| Compound | System | Method | Remark | Result |
|---|---|---|---|---|
| (101) surface of α-cristobalite SiO2 with 4.9 Q³ silanols per nm² | reaction O-H* + Ge(OMe)4 → O-Ge(OMe)3* + MeOH (first ligand exchange), 1.63 nm² surface cell | transition-state theory on HSE06-D3(BJ)//r²SCAN+rVV10 | r2SCAN+rVV10 missed its lab check on barriers | log10 surface reaction rate constant (s⁻¹, from the adsorbed state, 100 °C) 0.5; log10 surface reaction rate constant (s⁻¹, from the adsorbed state, 200 °C) 2.9; log10 surface reaction rate constant (s⁻¹, from the adsorbed state, 300 °C) 4.5; log10 surface reaction rate constant (s⁻¹, from the adsorbed state, 400 °C) 5.6 |
| Si(100)-2×1 surface with one OH and one H per dimer and all OH groups aligned on one side of the row | reaction O-H* + O-GaMe2* → (O)2GaMe* + CH4 (later ligand exchange; following O-H* + GaMe3 → O-GaMe2* + CH4; the grafted Ga is bonded to one O and one OH of the surface), 1.18 nm² surface cell | transition-state theory on RPBE//r²SCAN+rVV10 | r2SCAN+rVV10 missed its lab check on barriers | barrier-crossing rate constant at 100 °C expressed as log10(k/s⁻¹) -1.2; barrier-crossing rate constant at 200 °C expressed as log10(k/s⁻¹) 1.7; barrier-crossing rate constant at 300 °C expressed as log10(k/s⁻¹) 3.5; barrier-crossing rate constant at 400 °C expressed as log10(k/s⁻¹) 4.9 |
| otherwise H-saturated Ge(110) | reaction I* + H* → HI(g) (recombinative desorption) at two bonded surface atoms (Ge-I and Ge-H), surface cell area 1.36 nm² | transition-state theory on HSE06-D3(BJ)//r²SCAN+rVV10 | r2SCAN+rVV10 missed its lab check on barriers; the products lie above the transition state | decadic logarithm of the kinetic constant for passing over the barrier, k in s⁻¹, at 300 °C -3.9; decadic logarithm of the kinetic constant for passing over the barrier, k in s⁻¹, at 400 °C -1.3; decadic logarithm of the kinetic constant for passing over the barrier, k in s⁻¹, at 500 °C 0.6 |
| (0001) surface of β-Si3N4 covered with NH2 (6.0 nm⁻²) and NH (6.0 nm⁻²) | reaction Si-N-H* + TaCl5 → Si-N-TaCl4* + HCl (next cycle's ligand exchange; following N-H* + SiCl4 → N-SiCl3* + HCl and then N-SiCl3* + NH3 → N-SiCl2(NH2)* + HCl and then N-SiCl2(NH2)* + NH3 → N-SiCl(NH2)2* + HCl and then N-SiCl(NH2)2* + NH3 → N-Si(NH2)3* + HCl; the grafted Si is bonded to one NH of the surface), 1.50 nm² surface cell | transition-state theory on HSE06-D3(BJ)//r²SCAN+rVV10 with a ωB97M-V cluster correction | r2SCAN+rVV10 missed its lab check on barriers; a higher saddle may lie on the way | log10 surface reaction rate constant (s⁻¹, from the adsorbed state, 100 °C) -2.2; log10 surface reaction rate constant (s⁻¹, from the adsorbed state, 200 °C) 0.9; log10 surface reaction rate constant (s⁻¹, from the adsorbed state, 300 °C) 2.9; log10 surface reaction rate constant (s⁻¹, from the adsorbed state, 400 °C) 4.3 |
| amorphous Al2O3 with 7.2 OH per nm² | etch step *Al + *OH + HF(g) → *Al-F + H2O(g) (HF turning OH into H2O), 1.11 nm² cell | transition-state theory on r²SCAN+rVV10 | not checked against measurements; a barrierless path may exist; one patch of a glass that a learned potential made; other bonds change too; the products lie above the transition state; the surface is metastable, as it has a lower form | log10 k_ads→TS (s⁻¹) at 25 °C, adsorbed state as reactant 7.7; log10 k_ads→TS (s⁻¹) at 250 °C, adsorbed state as reactant 9.3; log10 k_ads→TS (s⁻¹) at 600 °C, adsorbed state as reactant 10.2 |